Calculated properties

r²SCAN gives TiV2TaC4 (Pmm2) a formation energy of -0.74 eV per atom.